Simulation summary

compound & space group & case & functional & remark & principal ¹⁷O hyperfine value (smallest in size) [MHz] & principal ¹⁷O hyperfine value (middle in size) [MHz] & principal ¹⁷O hyperfine value (largest in size) [MHz] & core-polarization part of the isotropic ¹⁷O hyperfine coupling [MHz] \\
\hline
HfO2 & Pca21 & C on O's site next to F on O's site, charge 0, spin 1/2, on the O site with 3 Hf at a mean 2.10 Å and the O site with 4 Hf at a mean 2.18 Å, about C1 symmetry, nucleus: O with 3 Hf at 2.01 to 2.17 Å, 2.82 Å from the atom with the most spin & hybrid DFT (HSE06) & this charge is never the stable one; the electron may be partly the host's own & -4.76 & -4.89 & -13.9 & 2.28 \\